DFT results

- orthorhombic ZrNbSb (100) surface (Pnma, orthorhombic), 7.3 Å thick film: DFT (r2SCAN) density of states within about 0.2 eV of the Fermi level 0.764 states/eV per atom